Relaxed structures from a DFT study of these cases, among others:
- the reaction 1/2 I2(g) → I(surface) on initially bare Ru(0001), after adsorbing 1.3 I per nm²
- the reaction I(g) → I(surface) on initially bare Ru(0001), after adsorbing 1.3 I per nm²
- the reaction HI(g) → I(surface) + 1/2 H2(g) on initially bare Ru(0001), after adsorbing 1.3 I per nm²
- the removal of one surface atom as Ru(g) on initially bare Ru(0001), after adsorbing 1.3 I per nm²
- the removal of one surface atom as Ru(g) on bare Ru(0001)
- the reaction 1/2 I2(g) → I(surface) on initially bare Ru(0001), after adsorbing 4.0 I per nm²
- the reaction I(g) → I(surface) on initially bare Ru(0001), after adsorbing 4.0 I per nm²
- the reaction HI(g) → I(surface) + 1/2 H2(g) on initially bare Ru(0001), after adsorbing 4.0 I per nm²

They can include metastable forms and reference structures, such as a clean host or a free molecule. Learned potentials proposed many of the starting structures, and made any amorphous part.

The surface at one coverage (IRu60), relaxed in r2SCAN+rVV10 with the first 24 atoms held:
61
Lattice="9.3427 0 0 -4.6713 8.091 0 0 0 28" pbc="T T F"
Ru 3.114 0 2
Ru 7.786 0 2
Ru 0.779 1.349 2
Ru 5.45 1.349 2
Ru -1.557 2.697 2
Ru 3.114 2.697 2
Ru 0.779 4.045 2
Ru 5.45 4.045 2
Ru -1.557 5.394 2
Ru 3.114 5.394 2
Ru -3.893 6.742 2
Ru 0.779 6.742 2
Ru 1.557 0 4.126
Ru 6.229 0 4.126
Ru -0.779 1.349 4.126
Ru 3.893 1.349 4.126
Ru 1.557 2.697 4.126
Ru 6.229 2.697 4.126
Ru -0.779 4.045 4.126
Ru 3.893 4.045 4.126
Ru -3.114 5.394 4.126
Ru 1.557 5.394 4.126
Ru -0.779 6.742 4.126
Ru 3.893 6.742 4.126
Ru 3.115 0.001 6.248
Ru 3.115 2.696 6.248
Ru 0.778 4.045 6.248
Ru -1.557 5.393 6.248
Ru 3.114 5.395 6.248
Ru -3.894 6.743 6.248
Ru 7.785 0 6.262
Ru 0.775 1.348 6.256
Ru 5.45 1.348 6.261
Ru -1.558 2.696 6.261
Ru 5.451 4.043 6.256
Ru 0.78 6.745 6.256
Ru 1.559 0 8.399
Ru -0.772 1.349 8.401
Ru 3.882 1.349 8.392
Ru 1.558 2.698 8.399
Ru 6.225 2.703 8.401
Ru 3.891 4.046 8.399
Ru -0.773 4.055 8.391
Ru -3.114 5.395 8.399
Ru 1.557 5.393 8.399
Ru -0.78 6.742 8.399
Ru 3.898 6.733 8.391
Ru 1.554 8.085 8.401
Ru 0.813 1.349 10.444
Ru 3.099 2.708 10.443
Ru 0.795 4.053 10.443
Ru 5.433 4.075 10.444
Ru -1.559 5.412 10.443
Ru 3.113 5.376 10.444
Ru -3.876 6.735 10.443
Ru 0.762 6.714 10.444
Ru -1.573 8.081 10.444
Ru 5.426 1.349 10.46
Ru -1.545 2.719 10.461
Ru 3.127 8.07 10.46
I 7.007 1.348 12.676

The surface at one coverage (I3Ru60), relaxed in r2SCAN+rVV10 with the first 24 atoms held:
63
Lattice="9.3427 0 0 -4.6713 8.091 0 0 0 28" pbc="T T F"
Ru 3.114 0 2
Ru 7.786 0 2
Ru 0.779 1.349 2
Ru 5.45 1.349 2
Ru -1.557 2.697 2
Ru 3.114 2.697 2
Ru 0.779 4.045 2
Ru 5.45 4.045 2
Ru -1.557 5.394 2
Ru 3.114 5.394 2
Ru -3.893 6.742 2
Ru 0.779 6.742 2
Ru 1.557 0 4.126
Ru 6.229 0 4.126
Ru -0.779 1.349 4.126
Ru 3.893 1.349 4.126
Ru 1.557 2.697 4.126
Ru 6.229 2.697 4.126
Ru -0.779 4.045 4.126
Ru 3.893 4.045 4.126
Ru -3.114 5.394 4.126
Ru 1.557 5.394 4.126
Ru -0.779 6.742 4.126
Ru 3.893 6.742 4.126
Ru 0.777 1.348 6.245
Ru 3.115 2.698 6.245
Ru -1.557 8.09 6.245
Ru 5.45 1.348 6.252
Ru -1.557 2.698 6.257
Ru 0.778 4.045 6.252
Ru 5.451 4.044 6.257
Ru -1.559 5.393 6.257
Ru 3.113 5.394 6.257
Ru -3.893 6.742 6.252
Ru 0.78 6.743 6.257
Ru 3.114 8.089 6.257
Ru 1.563 0.01 8.398
Ru 6.227 0.003 8.399
Ru -0.77 1.348 8.399
Ru 3.881 1.349 8.398
Ru 1.563 2.687 8.398
Ru 6.227 2.694 8.399
Ru -0.775 4.046 8.399
Ru 3.888 4.038 8.399
Ru -3.116 5.397 8.399
Ru 1.555 5.391 8.399
Ru -0.783 6.75 8.399
Ru 3.896 6.742 8.399
Ru 3.097 0.028 10.438
Ru 7.796 0.01 10.443
Ru 0.811 1.348 10.438
Ru -1.546 2.687 10.443
Ru 3.098 2.67 10.438
Ru 5.436 4.041 10.443
Ru -1.554 5.408 10.443
Ru 3.118 5.38 10.443
Ru 0.764 6.747 10.443
Ru 5.425 1.349 10.452
Ru 0.791 4.024 10.452
Ru -3.881 6.764 10.452
I 7.012 1.349 12.691
I -0.003 5.399 12.691
I 4.669 5.39 12.691

A gas (I3Ru, net moment 3 μB), relaxed in r2SCAN+rVV10:
4
I3Ru
Ru 0.13 0.216 -0.011
I 2.583 -0.392 -0.042
I -1.564 2.091 -0.053
I -1.148 -1.915 0.107

The surface at one coverage (I4Ru60), relaxed in r2SCAN+rVV10 with the first 24 atoms held:
64
Lattice="9.3427 0 0 -4.6713 8.091 0 0 0 28" pbc="T T F"
Ru 3.114 0 2
Ru 7.786 0 2
Ru 0.779 1.349 2
Ru 5.45 1.349 2
Ru -1.557 2.697 2
Ru 3.114 2.697 2
Ru 0.779 4.045 2
Ru 5.45 4.045 2
Ru -1.557 5.394 2
Ru 3.114 5.394 2
Ru -3.893 6.742 2
Ru 0.779 6.742 2
Ru 1.557 0 4.126
Ru 6.229 0 4.126
Ru -0.779 1.349 4.126
Ru 3.893 1.349 4.126
Ru 1.557 2.697 4.126
Ru 6.229 2.697 4.126
Ru -0.779 4.045 4.126
Ru 3.893 4.045 4.126
Ru -3.114 5.394 4.126
Ru 1.557 5.394 4.126
Ru -0.779 6.742 4.126
Ru 3.893 6.742 4.126
Ru 3.115 0 6.249
Ru 7.786 0 6.249
Ru 0.779 1.347 6.249
Ru 5.45 1.347 6.249
Ru 3.113 2.696 6.249
Ru 7.785 2.696 6.249
Ru 0.779 4.046 6.249
Ru 5.45 4.046 6.249
Ru -1.557 5.392 6.249
Ru 3.114 5.392 6.249
Ru 0.778 6.742 6.249
Ru 5.449 6.742 6.249
Ru -0.778 1.348 8.394
Ru 3.893 1.348 8.394
Ru 1.557 2.696 8.394
Ru 6.228 2.696 8.394
Ru -0.778 4.044 8.395
Ru 3.893 4.044 8.395
Ru -3.114 5.393 8.394
Ru 1.558 5.393 8.394
Ru -0.779 6.742 8.394
Ru 3.893 6.742 8.394
Ru -3.114 8.09 8.395
Ru 1.558 8.09 8.395
Ru 0.777 1.351 10.434
Ru 5.448 1.351 10.434
Ru -1.553 2.696 10.434
Ru 3.119 2.696 10.434
Ru 0.776 4.041 10.434
Ru 5.448 4.041 10.434
Ru -1.559 5.397 10.434
Ru 3.112 5.397 10.434
Ru -3.889 6.741 10.434
Ru 0.783 6.741 10.434
Ru -1.559 8.087 10.434
Ru 3.112 8.087 10.434
I 0 2.696 12.691
I 4.672 2.696 12.691
I -2.335 6.742 12.691
I 2.336 6.742 12.691

A gas (I4Ru), relaxed in r2SCAN+rVV10:
5
I4Ru
Ru -0.001 -0.001 0
I 2.47 0.327 0.004
I -1.124 2.224 0.027
I -0.673 -1.3 2.019
I -0.673 -1.25 -2.049

The surface at one coverage (I6Ru60), relaxed in r2SCAN+rVV10 with the first 24 atoms held:
66
Lattice="9.3427 0 0 -4.6713 8.091 0 0 0 28" pbc="T T F"
Ru 3.114 0 2
Ru 7.786 0 2
Ru 0.779 1.349 2
Ru 5.45 1.349 2
Ru -1.557 2.697 2
Ru 3.114 2.697 2
Ru 0.779 4.045 2
Ru 5.45 4.045 2
Ru -1.557 5.394 2
Ru 3.114 5.394 2
Ru -3.893 6.742 2
Ru 0.779 6.742 2
Ru 1.557 0 4.126
Ru 6.229 0 4.126
Ru -0.779 1.349 4.126
Ru 3.893 1.349 4.126
Ru 1.557 2.697 4.126
Ru 6.229 2.697 4.126
Ru -0.779 4.045 4.126
Ru 3.893 4.045 4.126
Ru -3.114 5.394 4.126
Ru 1.557 5.394 4.126
Ru -0.779 6.742 4.126
Ru 3.893 6.742 4.126
Ru 5.449 1.351 6.242
Ru 0.783 4.046 6.247
Ru 5.456 4.044 6.25
Ru 3.108 5.391 6.25
Ru -3.889 6.745 6.248
Ru 3.114 0.005 6.257
Ru 0.787 1.349 6.252
Ru 3.115 2.694 6.271
Ru 7.778 2.703 6.25
Ru -1.561 5.396 6.26
Ru 0.779 6.74 6.255
Ru 3.112 8.083 6.253
Ru 6.222 0 8.388
Ru -0.777 1.348 8.364
Ru 3.895 1.348 8.411
Ru 1.571 2.702 8.424
Ru 6.207 2.7 8.398
Ru -0.78 4.046 8.398
Ru 3.895 4.044 8.396
Ru 1.543 5.397 8.407
Ru 6.219 5.394 8.408
Ru -0.772 6.736 8.401
Ru 3.908 6.733 8.381
Ru -3.117 8.071 8.387
Ru 0.735 1.33 10.4
Ru -1.559 2.709 10.405
Ru -1.567 5.393 10.433
Ru 3.114 5.405 10.402
Ru -1.564 8.09 10.414
Ru 3.124 8.078 10.381
Ru 5.478 1.327 10.451
Ru 0.764 4.019 10.453
Ru 5.454 4.046 10.452
Ru -3.892 6.764 10.508
Ru 0.758 6.755 10.501
Ru 3.127 2.674 10.58
I -0.074 2.52 12.641
I 3.885 4.314 12.643
I 6.626 0.248 12.726
I 3.137 1.11 12.842
I -0.528 5.824 12.842
I -3.965 6.97 13.367

The surface at one coverage (I6Ru60), relaxed in r2SCAN+rVV10 with the first 24 atoms held:
66
Lattice="9.3427 0 0 -4.6713 8.091 0 0 0 28" pbc="T T F"
Ru 3.114 0 2
Ru 7.786 0 2
Ru 0.779 1.349 2
Ru 5.45 1.349 2
Ru -1.557 2.697 2
Ru 3.114 2.697 2
Ru 0.779 4.045 2
Ru 5.45 4.045 2
Ru -1.557 5.394 2
Ru 3.114 5.394 2
Ru -3.893 6.742 2
Ru 0.779 6.742 2
Ru 1.557 0 4.126
Ru 6.229 0 4.126
Ru -0.779 1.349 4.126
Ru 3.893 1.349 4.126
Ru 1.557 2.697 4.126
Ru 6.229 2.697 4.126
Ru -0.779 4.045 4.126
Ru 3.893 4.045 4.126
Ru -3.114 5.394 4.126
Ru 1.557 5.394 4.126
Ru -0.779 6.742 4.126
Ru 3.893 6.742 4.126
Ru 0.78 1.349 6.241
Ru 5.45 1.342 6.249
Ru 3.109 2.702 6.25
Ru 0.788 4.042 6.25
Ru 5.449 4.05 6.248
Ru 0.777 6.747 6.247
Ru 3.112 -0.001 6.27
Ru 7.78 2.691 6.253
Ru -1.561 5.402 6.252
Ru 3.118 5.392 6.259
Ru -3.888 6.745 6.257
Ru 3.112 8.09 6.255
Ru 1.555 0.002 8.412
Ru -0.776 1.343 8.386
Ru 3.89 1.35 8.396
Ru 1.571 2.679 8.398
Ru 6.213 2.705 8.38
Ru -0.78 4.046 8.364
Ru 3.896 4.038 8.409
Ru 1.56 5.392 8.398
Ru 6.212 5.381 8.387
Ru 3.885 6.745 8.4
Ru -0.782 6.758 8.422
Ru 1.567 8.081 8.406
Ru 5.46 1.353 10.402
Ru 7.768 2.7 10.38
Ru 0.789 4.049 10.406
Ru -1.551 5.346 10.399
Ru 3.118 5.385 10.433
Ru 5.452 6.736 10.415
Ru 0.746 1.362 10.451
Ru 3.113 2.701 10.453
Ru 5.468 4.057 10.508
Ru 0.762 6.717 10.451
Ru 3.135 8.081 10.501
Ru 3.088 0 10.579
I 4.131 1.476 12.643
I -0.116 5.238 12.643
I -0.767 1.813 12.724
I 2.971 6.499 12.842
I -2.939 7.319 12.842
I 5.683 4.098 13.364

The surface at one coverage (I9Ru60, net moment 1.2 μB), relaxed in r2SCAN+rVV10 with the first 24 atoms held:
69
Lattice="9.3427 0 0 -4.6713 8.091 0 0 0 28" pbc="T T F"
Ru 3.114 0 2
Ru 7.786 0 2
Ru 0.779 1.349 2
Ru 5.45 1.349 2
Ru -1.557 2.697 2
Ru 3.114 2.697 2
Ru 0.779 4.045 2
Ru 5.45 4.045 2
Ru -1.557 5.394 2
Ru 3.114 5.394 2
Ru -3.893 6.742 2
Ru 0.779 6.742 2
Ru 1.557 0 4.126
Ru 6.229 0 4.126
Ru -0.779 1.349 4.126
Ru 3.893 1.349 4.126
Ru 1.557 2.697 4.126
Ru 6.229 2.697 4.126
Ru -0.779 4.045 4.126
Ru 3.893 4.045 4.126
Ru -3.114 5.394 4.126
Ru 1.557 5.394 4.126
Ru -0.779 6.742 4.126
Ru 3.893 6.742 4.126
Ru 3.115 2.698 6.249
Ru 7.787 2.689 6.247
Ru 5.444 4.04 6.247
Ru 5.437 6.742 6.249
Ru -1.551 8.088 6.24
Ru 5.454 1.346 6.27
Ru 0.768 1.353 6.263
Ru 0.784 4.052 6.253
Ru -1.55 5.399 6.252
Ru 3.112 5.388 6.263
Ru 0.783 6.752 6.257
Ru 3.111 8.09 6.26
Ru 1.541 0.005 8.366
Ru 6.219 0.017 8.408
Ru 3.925 1.345 8.368
Ru 8.535 1.33 8.416
Ru 1.556 2.703 8.394
Ru 6.216 2.678 8.358
Ru -0.762 4.042 8.373
Ru 3.896 4.027 8.412
Ru -3.113 5.403 8.359
Ru 1.565 5.408 8.406
Ru -0.748 6.739 8.381
Ru 3.877 6.741 8.399
Ru 0.791 1.326 10.419
Ru -1.487 2.712 10.449
Ru 0.758 4.077 10.429
Ru 5.452 4.096 10.448
Ru -1.569 5.39 10.39
Ru 5.444 6.732 10.394
Ru -1.565 8.079 10.364
Ru 3.133 2.64 10.455
Ru 3.107 5.374 10.461
Ru 0.759 6.726 10.527
Ru 3.159 8.047 10.552
I 5.694 1.681 11.609
I -3.038 5.527 12.644
I 2.353 1.035 12.671
I -0.371 3.308 12.815
I 3.087 4.473 12.999
I 0.305 6.776 13.303
I 3.588 8.061 13.318
Ru 2.425 6.158 14.744
I 0.917 4.712 16.308
I 4.516 6.164 16.308
